We ran LDA on YGa₂AlAs₄ (space group Pm, monoclinic) and found that its average distance from the As site to the atoms in its nearest-neighbour shell is 2.510 Å.

We ran PBE on GaAl₂BAs₄ (space group Pm, monoclinic) and found that its average distance from the As site to the atoms in its nearest-neighbour shell is 2.358 Å.

We ran r²SCAN+rVV10 on AlBNAs (space group Cm, monoclinic) and found that its average distance from the As site to the atoms in its nearest-neighbour shell is 2.023 Å.

When AlBAs2 (space group C2/m) is calculated with rVV10, the average distance from the As site to the atoms in its nearest-neighbour shell is 2.138 Å.

We ran PBE+D3(BJ) on As₂SeTe₂ (space group C2/m, monoclinic) and found that its average distance from the As site to the atoms in its nearest-neighbour shell is 2.757 Å.

When Al₃B₅N₄As₄ (space group Cm, monoclinic) is calculated with PBE, the average distance from the As site to the atoms in its nearest-neighbour shell is 2.504 Å.

When Ag₂As₂S₃Te₃ (space group Cm, monoclinic) is calculated with PBE, the average distance from the As site to the atoms in its nearest-neighbour shell is 2.532 Å.

We ran PBE+D3(BJ) on AlB₃As₄ (space group C2/m, monoclinic) and found that its average distance from the As site to the atoms in its nearest-neighbour shell is 2.071 Å.

When AlB₇N₆As₂ (space group Pm, monoclinic) is calculated with PBE+D3(BJ), the average distance from the As site to the atoms in its nearest-neighbour shell is 2.500 Å.